Computed values

crystal & space group & system & theory & remark & theoretical band-gap energy [eV] & measured \\
\hline
Au2CuSn & C2/m, No. 12 & at 0.5 GPa & PBE+D3(BJ) & - & 0.00 & - \\
NaLiNb2O6 & R3, No. 146 & - & HSE06@PBE & - & 5.07 & - \\
Sn2ZrSe6 & - & 2D slab & PBEsol & - & 0.26 & - \\
spinel ZnIn2O4 & Fd-3m & -1% uniaxial strain along [110] & PBEsol & - & 1.24 & - \\
SnSi3C4 & P-43m & at 4 GPa & GW (G0W0 from PBE) & - & 2.48 & - \\
orthorhombic BaPbO3 & - & uniaxially strained by -0.5% along [100] & HSE06@PBE & - & 0.49 & - \\
PdP2 & C2/c, No. 15 & (001) biaxial strain, ε = +0.5% & PBE & - & 0.35 & unstrained PdP2 (C2/c): band gap 0.65 eV \\
C15 MgCu2 & - & (111) biaxial strain, ε = -1.5% & PBE & - & 0.00 & unstrained MgCu2 (Fd-3m): band gap 0 eV (metallic, no gap) \\
ThAu & Cmcm, No. 63 & (001) in-plane biaxial strain of +3%, no out-of-plane cell relaxation & PBEsol & - & 0.00 & - \\
In3Al2Sb5 & Imm2, No. 44 & - & PBEsol & - & 0.27 & - \\
InAlGa2S6 & Cm, No. 8 & uniaxially strained by -0.75% along [010] & PBEsol+D3(BJ) & - & 1.42 & - \\
Pb2SnGeF8 & P4mm, No. 99 & - & optB86b-vdW & - & 3.48 & - \\
Ni2SeO & P4/mmm, No. 123 & at 5 GPa & PBEsol & - & 0.00 & - \\
Sc2In3AlN6 & P2/m, No. 10 & - & PBE & - & 0.77 & - \\
AlIn4GaTe6 & - & sheet & PBE & - & 1.39 & - \\
GeSc2SeTe3 & Imm2, No. 44 & uniaxially strained by +1.5% along [001] & PBEsol & doubtful: the gap is so narrow that the bands may be crossed or inverted & 0.04 & - \\
ZnSe & P4/nmm, No. 129 & (001) biaxial strain, ε = -1.5% & PBEsol+D3(BJ)-ATM & - & 1.52 & unstrained ZnSe (F-43m): band gap 2.58 eV (298 K) \\
Fe13Mn3 & P4/mmm, No. 123 & (001) biaxial strain, ε = +1.5% & PBEsol & - & 0.00 & - \\
CoVSe4 & Cmmm & on the lattice of CoVS4 & PW91 & - & 0.00 & - \\
Sc3BN4 & Amm2, No. 38 & - & HSE06 & - & 1.57 & - \\
SnSi2C3 & I-4m2, No. 119 & - & PBEsol & - & 1.04 & - \\
NiAs-type MoN & - & (0001) biaxial strain, ε = +1.5% & r²SCAN & - & 0.00 & unstrained MoN (phase not stated): band gap 0 eV (a metal, no gap) \\
Sn5SSe9 & P3m1, No. 156 & - & HSE06 & - & 1.03 & - \\
D019 Ti3Ga & P63/mmc, No. 194 & (0001) biaxial strain, ε = +1.5% & r²SCANh & - & 0.00 & - \\
L12-ordered Au3Cu & - & (001) biaxial strain, ε = +0.5% & PBEsol+D3(BJ) & - & 0.00 & unstrained Au3Cu (ordered L1_2, Pm-3m): band gap 0 eV (metallic, no gap) \\
Ga4SeS3 & P3m1 & +2.4% uniaxial strain along [1-100] & HSE06@PBE & - & 1.90 & - \\
ζ-Mn2N & - & +2.4% axial strain along [001] at fixed cross-section & PBE & - & 0.00 & - \\
Y2GeMoS8 & I-4m2 & - & GLLB-SC & - & 1.59 & - \\
TiSi2C3 & I-4m2 & -1% biaxial strain in the (001) plane & GW (G0W0 from PBE) & - & 1.33 & - \\
In4SeS3 & P1, No. 1 & (001) biaxial strain, ε = -1.5% & HSE06@PBE & - & 1.60 & - \\
Li3AsO4 & I4/mmm, No. 139 & at the lattice parameters of Li3TaO4 & PBE+rVV10L & - & 1.47 & - \\
VMoN2 & P-3m1, No. 164 & - & PBE & - & 0.00 & - \\